Q: What does DFT-HSE06 give for LiAgMn2Zr2S8 (Imm2) (remark: not the ground state; doubtful: it includes the strain energy of another functional's geometry)?
A: The E$_{mix}$ (ref. LiMnZrS$_4$ and AgMnZrS$_4$, both Imma) is -0.504 meV/atom.